First-principles data

We ran HSE06 ΔSCF on r2SCAN+rVV10 geometries on a Ga atom (bonded to 2 C and Cl, and to O of the surface) of intact adsorbed GaMe2Cl on low-cristobalite SiO2 (101) facet terminated by single silanols at 4.9/nm² (areal coverage of 0.61 per square nanometer) (remark: its lab check passed, but had no case like this; its calibration, in a metal, may not carry over) and found that its core-level Ga 2p3/2 binding energy (from the vacuum level of the adsorbate-free surface, calibrated to one measured line) is 1123.17 eV.